DFT results

cyclo[CH₂CH₂CH₂CH₂CH₂CH₂]* on Si-terminated C54-TiSi₂(111) | RPBE//rev-vdW-DF2 (remark: the same calculation in rev-vdW-DF2 missed its lab check) | chemisorption or physisorption energy (negative if bound) 0.26 eV | ΔE_form (ref. CH₄(g) and H₂(g)) 4.97 eV